gaseous Al(CH3CH(CH2)CH3)2F, 10 Pa in 100 Pa of N2 | unimolecular rate theory on ωB97M(2)//PBE0-D3(BJ) (remark: the same calculation in ωB97M-V missed its lab check on main-group rates) | log10 of the total first-order rate constant for one-step unimolecular decomposition, in s⁻¹, at 100 °C -4.8 | log10 of the total first-order rate constant for one-step unimolecular decomposition, in s⁻¹, at 200 °C -1.0 | log10 of the total first-order rate constant for one-step unimolecular decomposition, in s⁻¹, at 300 °C 1.5 | log10 of the total first-order rate constant for one-step unimolecular decomposition, in s⁻¹, at 400 °C 3.2 | onset temperature of one-step unimolecular decomposition, criterion k_tot = 0.01 s⁻¹ 170 °C